Simulation summary

Formula	System	Theory	Remark	Result
α-cristobalite SiO2(101) at a hydroxyl coverage of 4.9 nm⁻² (one OH per silanol Si)	reaction O-AlMe(OiPr)* + H2O2 → O-Al(OMe)(OiPr)* + H2O (oxidant's insertion; following O-H* + AlMe2(OiPr) → O-AlMe(OiPr)* + CH4; the grafted Al is bonded to one O and one OH of the surface), computational cell spanning 1.63 nm^2	r2SCAN+rVV10	-	highest occupied level of the slab (before the step, relative to vacuum) -6.75 eV; lowest unoccupied level of the slab (before the step, relative to vacuum) -1.47 eV; highest occupied level of the slab (after the step, with any gaseous product gone, relative to vacuum) -6.45 eV; lowest unoccupied level of the slab (after the step, with any gaseous product gone, relative to vacuum) -1.47 eV
F/Si(100)-(2×1) with F-Si-Si-F dimers	etch step (*Si)2(*SiF)SiF + F(g) → (*Si)2SiF2 + *SiF• (F• breaking the Si-Si dimer bond; biaxially strained by -2%), lateral cell size: 1.14 nm²	r2SCAN+rVV10	its k-points omit Γ, so the gap may be too wide	highest occupied level of the slab (before the step, relative to vacuum) -6.60 eV; lowest unoccupied level of the slab (before the step, relative to vacuum) -5.20 eV